A film, in (111) orientation, of YbIn3 (~8 Å thick, outermost In replaced by Sn) was studied in PBEsol, where its first-neighbor distance from a substitutional site to the film's host atoms equals 3.224 Å.

Within HISS, a (001) slab of monoclinic Mg5Pt2 in C2/c (t_film = 11.2 Å) (remark: doubtful: it includes the strain energy of another functional's geometry) is found to have a surface energy σ of 1.30 J/m².